DFT results

Within MACE-MPA-0+D3(BJ) (machine-learned potential), CaCdOTe (space group No. 186) is found to have a compression modulus of 53 GPa.
Y<sub>2</sub>MnRu<sub>3</sub>Si<sub>4</sub> (space group No. 21) was studied in PBEsol (remark: doubtful: it relaxed to a cell whose proportions differ from the given one's by over 8%), where its compression modulus equals 157 GPa.
K<sub>2</sub>GeBr<sub>4</sub> (space group No. 12) was studied in GW (G0W0 from PBEsol), where its calculated smallest valence-to-conduction band gap at the same k-point equals 4.000 eV.
SrCa<sub>5</sub>P<sub>3</sub>At<sub>3</sub> (space group No. 8) (1.5 GPa) was studied in r2SCAN, where its unit cell dimension a equals 7.489 angstrom, its cell parameter along the b axis equals 12.97 angstrom, its cell length c equals 7.945 angstrom, its ρ equals 4.582 g/cm3, its average nearest-neighbor distance equals 2.978 angstrom and its shortest center-to-vertex distance in the P coordination polyhedron equals 2.822 angstrom.
Within PBEsol, CsAgSiF6 (space group P312) is found to have a C<sub>33</sub> of 25.17 GPa, a C<sub>44</sub> of 9.57 GPa, a polycrystalline Poisson's ratio ν (Hill average) of 0.372, a longitudinal sound velocity v<sub>l</sub> (polycrystalline) of 3.028 km/s, a speed of sound (shear waves, polycrystal) of 1.369 km/s and a Debye temperature (elastic) of 172.5 K.
Within r2SCAN, Ti<sub>3</sub>Cu (space group No. 223) is found to have a polycrystalline Poisson's ratio ν (Hill average) of 0.317, a longitudinal sound velocity v<sub>l</sub> (polycrystalline) of 6.028 km/s, a speed of sound (shear waves, polycrystal) of 3.124 km/s and a Debye temperature (elastic) of 418.2 K.
CsNaCdO<sub>2</sub> (space group No. 12) was studied in HSE06, where its calculated VBM–CBM gap equals 2.50 eV.
Within HSE06, SiGe (space group No. 156) (4.5 GPa) is found to have a calculated VBM–CBM gap of 0.96 eV. In experiments on Si0.5Ge0.5 (alloy, amorphous), the optical gap is 1.45 eV (film, hydrogenated a-Si,Ge:H, about 50 at.% Ge, glow discharge, Tauc plot).
Within MS-PBEl, Ni2GaAl (space group Fm-3m) is found to have a V/N of 11.9 Å3/atom.
Ca2AuAg (space group P4/mmm) was studied in r2SCAN, where its mean density of states in a window of roughly ±0.2 eV centred on E<sub>F</sub> equals 0.686 states/eV per atom, its average Fermi velocity equals 6.352 10⁵ m/s, its Hill-averaged shear modulus G<sub>H</sub> equals 19.56 GPa, its E<sub>Hill</sub> equals 51.68 GPa, its C<sub>11</sub> equals 75.61 GPa and its C<sub>12</sub> equals 31.35 GPa.
BiCuO2 (space group P63/mmc) was studied in PBEsol (remark: doubtful), where its ⟨ε<sub>∞</sub>⟩ equals 6.899 and its isotropically averaged refractive index n(λ → ∞) equals 2.627.
Within r²SCAN+SOC, In<sub>4</sub>NAs<sub>2</sub>Bi (space group No. 82) is found to have a formation enthalpy of -0.09 eV atom⁻¹.